First-principles data

DFT (r2SCAN) predicts that Sn4Ti3Sc2 [P21/c] has a local magnetic moment on Sc of 0.12 μB.

DFT (r2SCAN) predicts that Fe2Ge [Pnma] has a local magnetic moment on Ge of -0.10 μB.

DFT (r2SCAN) gives MnTi4Sb2 [I4/mcm] a local magnetic moment on Ti of 0.62 μB, a local magnetic moment on Mn of -2.36 μB and a local magnetic moment on Sb of -0.06 μB.

r2SCAN+rVV10 predicts that NpZn2TlBr8 [R-3] has a local magnetic moment on Np of 3.76 μB.